Computed values

| Compound | Case | Functional | Remark | Result |
|---|---|---|---|---|
| lithium and aluminum co-doped zinc blende ZnO, 4.17 at.% Li and 4.17 at.% Al on the cation sublattice | stress-free, Zn44Li2Al2O48 SQS supercell, one configuration | r²SCAN | not checked against measurements | lattice constant a 4.536 Å |
| reaction Al(N(CH3)2)3* → Al(N(CH3)2)2* + N(CH3)2* on Al/Sc-terminated Al3Sc(111) precovered with 2.0 acac per nm² | 2.03 nm² cell, acac: acetylacetonate | harmonic transition-state theory on rev-vdW-DF2 | this method missed its lab check on clean surfaces' barriers; may be too fast, as any rise to the separated fragments isn't counted | log10 of the reaction probability per collision from the gas (300 °C, if the layer doesn't block it) 0.0 |
| SiO2-capped Si0.75Ge0.25(110) pseudomorphically strained to silicon | added F atom (bonded to 1 Si at 1.62 Å; 0.3 Å into the amorphous SiO2 from the interface) at a Si dangling bond (backed by three Si, a centre of the Pb family) with added F (charge 0; 0.3 Å into the Si0.75Ge0.25 from the interface) in a stack | r²SCAN ΔSCF on HSE06 geometries | atoms' shifts narrowly missed their lab check; one small model of the interface | core-level F 1s binding energy (from the valence band maximum of Si0.75Ge0.25, calibrated to one measured line) 685.43 eV |
| added nitrogen atom in amorphous Ir45Ta55 | in one cell, at the highest saddle of the easiest endless path, with nearby atoms Ta 2.02, Ta 2.07, Ir 2.19, Ir 2.20, Ta 2.58 Å away | r²SCAN | a learned potential made the glass | imaginary vibrational frequency of N in the fixed host (lowest of three modes) 238 cm⁻¹; vibrational frequency of N in the fixed host (middle of three modes) 392 cm⁻¹; vibrational frequency of N in the fixed host (highest of three modes) 614 cm⁻¹ |